DFT results

* pristine Ru(0001), bis(acetylacetonato)dicarbonylruthenium adsorbed on a full inhibitor layer of acetylacetone (enol) (bound by Hacac → C5H7O2* + ½ H2; 2.5 per nm²), less one molecule per cell,, 1.57 nm² cell: transition-state theory on r2SCAN+rVV10 (remark: not checked against measurements; with estimated vibrations) Arrhenius activation energy of molecular desorption (250 °C) 2.10 eV, log10 of the prefactor of molecular desorption in s⁻¹ (250 °C) 20.4, log10 of the rate constant of molecular desorption in s⁻¹ (150 °C) -4.6, log10 of the rate constant of molecular desorption in s⁻¹ (250 °C) 0.2, log10 of the rate constant of molecular desorption in s⁻¹ (350 °C) 3.4
* pristine Cu(111), reaction Ru(EtCp)2 → Ru(EtCp)* + EtCp* (Ru(EtCp)2 = bis(ethylcyclopentadienyl)ruthenium) at a full inhibitor layer of imidazole (bound by imidazole → C3H3N2* + ½ H2; 6.1 per nm²), 1.48 nm² cell, gas at 10 Pa: transition-state theory on r2SCAN+rVV10 (remark: not checked against measurements; a surface atom is drawn up, over an unknown barrier; from a constrained structure, not a true saddle; with estimated vibrations) Arrhenius activation energy of the reaction from the adsorbed state (250 °C) 4.65 eV, log10 of the prefactor of the reaction from the adsorbed state in s⁻¹ (250 °C) 13.9, log10 of the rate constant of the reaction from the adsorbed state in s⁻¹ (250 °C) -30.9, log10 of the reaction probability per collision (250 °C) -43.7
* a-HfO₂ (6.7 OH/nm²), reaction [C2H3O2]* + HfCp(OMe)3 → OMe* + [C2H3O2]Hf(C5H5)(OMe)2* (HfCp(OMe)3 = (cyclopentadienyl)trimethoxohafnium) at a full inhibitor layer of acetic acid (bound by AcOH + OH* → C2H3O2* + H2O; 6.7 per nm²), less one molecule per cell,, 1.19 nm² cell, gas at 10 Pa: transition-state theory on HSE06-D3(BJ)//r2SCAN+rVV10 (remark: not checked against measurements; a higher saddle may lie on the way; an unconfirmed saddle; one patch of a glass that a learned potential made; with estimated vibrations) log10 of the rate constant of the reaction from the adsorbed state in s⁻¹ (250 °C) -5.4
* TiN(100) (clean surface), reaction [C6H9]* + RuO4 → [C6H9]O2RuO2* at a full inhibitor layer of 1-hexyne (bound by BuCCH → C6H9* + ½ H2; 5.6 per nm²), less one molecule per cell,, 1.78 nm² cell: rev-vdW-DF2//r2SCAN+rVV10 (remark: not checked against measurements; an unconfirmed saddle; its electronic state is in doubt; other bonds change too) transition-state energy (relative to the separated reactants) -3.77 eV